[DFT-HSE06] O-site C with added H close to the a-Al2O3/a-InGaZn4O7 interface, 0.3 Å into the amorphous Al2O3 from interface 1 (remark: one site in one model; this method missed its lab check): isotropic C-13 hyperfine coupling of the atom with the most spin (charge state +4) = 141.8 MHz
[DFT-HSE06] Si vacancy near the SiO2 interface on both polar faces of 4H-SiC (model 3), 3.2 Å into the 4H-SiC from interface 1, the Si face, (0001), of 4H-SiC against SiO2, at a site bonded to 4 C (remark: one site in one model; the defect moves or rebonds away from this site; this method missed its lab check): isotropic C-13 hyperfine coupling of the atom with the most spin (charge state +1) = 120.3 MHz